Q: What does phonons at Γ and the response to a field (r2SCAN+U) give for Ba3SrMo4O16 (space group P-4) (temperature: 900, bands: hse06, carriers: electrons, doping: 19)?
A: The static permittivity entered in the AMSET transport calculation is 9.6 and the effective polar optical phonon energy ħω_po is 37 meV.

Q: What does phonons at Γ and the response to a field (r2SCAN) give for tetragonal CdBeSe2 (space group I-42d, #122) (temperature: 600, bands: hse06, carriers: electrons, doping: 19)?
A: The static permittivity entered in the AMSET transport calculation is 9.5 and the effective polar optical phonon energy ħω_po is 30 meV.